Computed values

Q: What does r2SCAN+rVV10 give for an m-Hf0.5Zr0.5O2 (101) slab in vacuum (P21/c, 8 cation layers) (clean surfaces, Hf and Zr occupying alternate lattice planes) (remark: this method missed its lab check)?
A: The expansion (+) or contraction (−) of the 1–2 cation layer spacing relative to bulk (numbering starts at the outermost layer, both faces averaged) is -26.4 %, the expansion (+) or contraction (−) of the 2–3 cation layer spacing relative to bulk (numbering starts at the outermost layer, both faces averaged) is 17.1 %, the expansion (+) or contraction (−) of the 3–4 cation layer spacing relative to bulk (numbering starts at the outermost layer, both faces averaged) is -4.0 % and the expansion (+) or contraction (−) of the 4–5 cation layer spacing relative to bulk (numbering starts at the outermost layer, both faces averaged) is 3.6 %.

Task: estimate the r2SCAN+rVV10 result for a free-standing (0001) film of 6 cation layers cut from wurtzite (P63mc) ZnO (2×2 cell, with 2 × (NH2⁻ added on the positive face and H⁺ added on the negative face) per 36 Å² cell) (remark: not checked against measurements).
Answer: relaxation of the metal-layer spacing d_1,2 compared with the bulk crystal (first layer on the positive side of the polarization) 1.0 %, relaxation of the metal-layer spacing d_2,3 compared with the bulk crystal (first layer on the positive side of the polarization) 0.0 %, relaxation of the metal-layer spacing d_3,4 compared with the bulk crystal (first layer on the positive side of the polarization) 0.3 %, relaxation of the metal-layer spacing d_4,5 compared with the bulk crystal (first layer on the positive side of the polarization) 0.3 % and relaxation of the metal-layer spacing d_5,6 compared with the bulk crystal (first layer on the positive side of the polarization) 0.5 %

Q: What does r2SCAN+rVV10 give for a free-standing (100) film of 5 cation layers cut from polar orthorhombic (Pmn21) HfO2 (indexed on a 3.4 × 5.1 × 3.8 Å cell, bare) (remark: this method missed its lab check)?
A: The expansion (+) or contraction (−) of the 1–2 cation layer spacing relative to bulk (numbering starts at the outermost layer, both faces averaged) is -16.6 % and the expansion (+) or contraction (−) of the 2–3 cation layer spacing relative to bulk (numbering starts at the outermost layer, both faces averaged) is 6.0 %.

Task: estimate the r2SCAN+rVV10 result for an m-ZrO2 (-101) slab in vacuum (P21/c, 7 cation layers) (clean slab) (remark: this method missed its lab check).
Answer: expansion (+) or contraction (−) of the 1–2 cation layer spacing relative to bulk (numbering starts at the outermost layer, both faces averaged) -12.1 %, expansion (+) or contraction (−) of the 2–3 cation layer spacing relative to bulk (numbering starts at the outermost layer, both faces averaged) -7.2 % and expansion (+) or contraction (−) of the 3–4 cation layer spacing relative to bulk (numbering starts at the outermost layer, both faces averaged) -0.4 %

Q: What does r2SCAN+rVV10 give for a free-standing (111) film of 4 cation layers cut from cubic (fluorite, Fm-3m) CeO2 (bare) (remark: this method missed its lab check)?
A: The expansion (+) or contraction (−) of the 1–2 cation layer spacing relative to bulk (numbering starts at the outermost layer, both faces averaged) is -0.7 % and the expansion (+) or contraction (−) of the 2–3 cation layer spacing relative to bulk (numbering starts at the outermost layer, both faces averaged) is 0.1 %.

Q: What does r2SCAN+rVV10 give for the 8-cation-layer free-standing (100) slab of NaCl-type MgO (Fm-3m) (in-plane lattice: relaxed, reference area: as cut, surfaces: bare) (remark: this method missed its lab check)?
A: The expansion (+) or contraction (−) of the 1–2 cation layer spacing relative to bulk (numbering starts at the outermost layer, both faces averaged) is -0.4 %, the expansion (+) or contraction (−) of the 2–3 cation layer spacing relative to bulk (numbering starts at the outermost layer, both faces averaged) is 0.8 %, the expansion (+) or contraction (−) of the 3–4 cation layer spacing relative to bulk (numbering starts at the outermost layer, both faces averaged) is 0.5 % and the expansion (+) or contraction (−) of the 4–5 cation layer spacing relative to bulk (numbering starts at the outermost layer, both faces averaged) is 0.6 %.

Q: What does r2SCAN+rVV10 give for a free-standing (100) film of 6 cation layers cut from θ (C2/m) Al2O3 (indexed on a 11.8 × 2.9 × 5.6 Å cell, 2×1 cell, with 1 H2O taken up on each face per 33 Å² cell) (remark: not checked against measurements)?
A: The expansion (+) or contraction (−) of the 1–2 cation layer spacing relative to bulk (numbering starts at the outermost layer, both faces averaged) is 0.0 %, the expansion (+) or contraction (−) of the 2–3 cation layer spacing relative to bulk (numbering starts at the outermost layer, both faces averaged) is -0.6 % and the expansion (+) or contraction (−) of the 3–4 cation layer spacing relative to bulk (numbering starts at the outermost layer, both faces averaged) is 0.0 %.

Q: What does r2SCAN+rVV10 give for a free-standing GeO2(100) thin film (rutile, P42/mnm, 8 cation layers) (clean slab) (remark: this method missed its lab check)?
A: The expansion (+) or contraction (−) of the 1–2 cation layer spacing relative to bulk (numbering starts at the outermost layer, both faces averaged) is -0.1 %, the expansion (+) or contraction (−) of the 2–3 cation layer spacing relative to bulk (numbering starts at the outermost layer, both faces averaged) is 0.2 %, the expansion (+) or contraction (−) of the 3–4 cation layer spacing relative to bulk (numbering starts at the outermost layer, both faces averaged) is 0.0 % and the expansion (+) or contraction (−) of the 4–5 cation layer spacing relative to bulk (numbering starts at the outermost layer, both faces averaged) is -0.1 %.

Task: estimate the r2SCAN+rVV10 result for a free-standing wurtzite (P6_3mc) AlN(10-10) slab with 6 cation layers (2×1 surface unit cell, area 31 Å², NH3 adsorbed on both sides, 1 on each) (remark: not checked against measurements).
Answer: expansion (+) or contraction (−) of the 1–2 cation layer spacing relative to bulk (numbering starts at the outermost layer, both faces averaged) 0.1 %, expansion (+) or contraction (−) of the 2–3 cation layer spacing relative to bulk (numbering starts at the outermost layer, both faces averaged) -0.1 % and expansion (+) or contraction (−) of the 3–4 cation layer spacing relative to bulk (numbering starts at the outermost layer, both faces averaged) 0.0 %

Q: What does r2SCAN+rVV10 give for a free-standing SnO2(100) thin film (rutile, P42/mnm, 10 cation layers) (clean slab) (remark: this method missed its lab check)?
A: The expansion (+) or contraction (−) of the 1–2 cation layer spacing relative to bulk (numbering starts at the outermost layer, both faces averaged) is 1.3 %, the expansion (+) or contraction (−) of the 2–3 cation layer spacing relative to bulk (numbering starts at the outermost layer, both faces averaged) is 0.2 %, the expansion (+) or contraction (−) of the 3–4 cation layer spacing relative to bulk (numbering starts at the outermost layer, both faces averaged) is 0.2 %, the expansion (+) or contraction (−) of the 4–5 cation layer spacing relative to bulk (numbering starts at the outermost layer, both faces averaged) is 0.2 % and the expansion (+) or contraction (−) of the 5–6 cation layer spacing relative to bulk (numbering starts at the outermost layer, both faces averaged) is 0.2 %.